Computed values

DFT (r2SCAN) gives Ga₄Zr₃Sn₄O₂₀ (C2/m) a density of 5.95 g/cc and a crystal binding energy relative to isolated atoms of 5.61 eV atom⁻¹.
r2SCAN+rVV10 gives altaite (lead telluride) a density of 8.13 g/cc, an energy above the convex hull of competing phases of -282 meV per atom and a crystal binding energy relative to isolated atoms of 3.29 eV atom⁻¹. In the lab, it shows a density of 8.16 g/cm³ (given as specific gravity) and a cohesive energy of 465 kJ/mol, or 2.41 eV per atom (heats of formation).
DFT (r2SCAN) predicts that Dy4Te3S4 (C2/m) has a density of 6.33 g/cc and an energy above the convex hull of competing phases of -1 meV per atom.
DFT (r2SCAN) predicts that W₃B (Cmcm) (no spin) has a density of 17.69 g/cc and a N(E_F) of 0.398 per eV per atom.
r2SCAN+rVV10 gives Na2DyCl5 (P21/c) a density of 3.02 g/cc.
DFT (r2SCAN) gives ZrTi2B6 (P6/mmm) a density of 5.07 g/cc, an energy above the convex hull of competing phases of 39 meV per atom, a crystal binding energy relative to isolated atoms of 6.86 eV atom⁻¹ and a N(E_F) of 0.11 per eV per atom.
DFT (r2SCAN) predicts that ZnBeS2 (P-4m2) has a density of 3.40 g/cc, an energy above the convex hull of competing phases of 32 meV per atom and a crystal binding energy relative to isolated atoms of 3.86 eV atom⁻¹.
r2SCAN+rVV10 gives C15b ZrCu₅ a density of 8.65 g/cc, an energy above the convex hull of competing phases of -6 meV per atom, a crystal binding energy relative to isolated atoms of 4.58 eV atom⁻¹ and a N(E_F) of 0.63 per eV per atom.
DFT (r2SCAN) predicts that Cs₂Pd₂Pt (R-3m) has a density of 5.44 g/cc and a crystal binding energy relative to isolated atoms of 3.18 eV atom⁻¹.
DFT (r2SCAN) gives sodium hexafluorophosphate (NaPF₆) (Fm-3m) a density of 2.39 g/cc, an energy above the convex hull of competing phases of 8 meV per atom and a crystal binding energy relative to isolated atoms of 4.17 eV atom⁻¹. As measured, it has a density of 2.369 g/cm³ (298 K).
r2SCAN+D4 predicts that tantalum oxynitride (TaON) (R-3m) has a density of 9.92 g/cc and an energy above the convex hull of competing phases of 392 meV per atom.
r2SCAN+rVV10 predicts that Bi2O2S (Pnnm) has a density of 9.09 g/cc, an energy above the convex hull of competing phases of -45 meV per atom and a crystal binding energy relative to isolated atoms of 3.89 eV atom⁻¹.
r2SCAN+rVV10 predicts that cesium tetrachlorozincate (Cs₂ZnCl₄) (P2₁/m) has a density of 3.48 g/cc, an energy above the convex hull of competing phases of 11 meV per atom and a crystal binding energy relative to isolated atoms of 3.24 eV atom⁻¹. Measurements on Cs2ZnCl4 (Pnma) find a density of 3.329 g/cm³ (pycnometry).
DFT (r2SCAN) gives TlMgIO6 (P312) a density of 6.87 g/cc, an energy above the convex hull of competing phases of -12 meV per atom and a crystal binding energy relative to isolated atoms of 3.52 eV atom⁻¹.
r2SCAN+rVV10 gives Hf₅Pt₄Sb (Pmmn) (no spin) a density of 15.25 g/cc, a crystal binding energy relative to isolated atoms of 7.11 eV atom⁻¹ and a N(E_F) of 0.511 per eV per atom.
r2SCAN+rVV10 predicts that CsLiO₂ (Cmme) has a density of 4.65 g/cc and a crystal binding energy relative to isolated atoms of 3.40 eV atom⁻¹.